When Y₆ScInN₈ (No. 10) is calculated with DFT (PBE), the shortest bond length from N to its first coordination sphere is 2.339 Å and the longest N–X distance (X = first-shell neighbor) is 2.457 Å. We ran DFT (PBE) on ScBN2 (C2/m) and found that its shortest bond length from N to its first coordination sphere is 1.422 Å and its longest N–X distance (X = first-shell neighbor) is 1.563 Å. When HfTaNb2N4 (C2/m) is calculated with DFT (PBE), the shortest bond length from N to its first coordination sphere is 2.161 Å and the longest N–X distance (X = first-shell neighbor) is 2.382 Å. When GeSi₅N₈ (No. 6) is calculated with DFT (PBE), the shortest bond length from N to its first coordination sphere is 1.725 Å and the longest N–X distance (X = first-shell neighbor) is 1.846 Å. We ran r2SCAN meta-GGA on ScAl₃N₄ (No. 8) and found that its shortest bond length from N to its first coordination sphere is 1.837 Å and its longest N–X distance (X = first-shell neighbor) is 2.130 Å. We ran DFT (PBEsol) on Nb₂NAsO (No. 10) and found that its shortest bond length from N to its first coordination sphere is 2.043 Å and its longest N–X distance (X = first-shell neighbor) is 2.043 Å. When InGa₅N₆ (No. 8) is calculated with DFT (PBEsol), the shortest bond length from N to its first coordination sphere is 1.919 Å and the longest N–X distance (X = first-shell neighbor) is 2.119 Å. When Ta₈CN₇ (No. 6) is calculated with r2SCAN meta-GGA, the shortest bond length from N to its first coordination sphere is 2.005 Å and the longest N–X distance (X = first-shell neighbor) is 2.144 Å. When YScGaN₃ (No. 8) is calculated with DFT (PBEsol), the shortest bond length from N to its first coordination sphere is 2.033 Å and the longest N–X distance (X = first-shell neighbor) is 2.494 Å. We ran r2SCAN meta-GGA on Zr₃Ti₂N₅ (No. 12) and found that its shortest bond length from N to its first coordination sphere is 2.145 Å and its longest N–X distance (X = first-shell neighbor) is 2.355 Å. When Hf₂Zr₃Ti₃N₈ (No. 10) is calculated with DFT (PBEsol), the shortest bond length from N to its first coordination sphere is 2.117 Å and the longest N–X distance (X = first-shell neighbor) is 2.301 Å. We ran DFT (PBEsol) on MgGeN₂ (No. 14) and found that its shortest bond length from N to its first coordination sphere is 1.875 Å and its longest N–X distance (X = first-shell neighbor) is 2.130 Å.